Simulation summary

crystal	space group	theory	size of the spin moment μS per iridium atom with spin-orbit interaction, neglecting 4f moments [μB]
IrNd6O12	No. 148	r²SCAN	1.16
IrNd3O7	No. 6	r²SCAN	0.71